a photodiode's simulation (drift-diffusion, with HSE06's gap and carriers and r²SCAN+rVV10's spectrum) predicts that HgAsP (space group R3m) (remark: for evenly absorbed light, since the calculation absorbs none) has a saturation photocurrent density of 6028.9 A/cm². a photodiode's simulation (drift-diffusion, with HSE06's gap and AMSET on r²SCAN's bands) predicts that Hf₃GeO₈ (space group I4̄2m) (remark: for evenly absorbed light, since the calculation absorbs none) has a saturation photocurrent density of 1188.3 A/cm².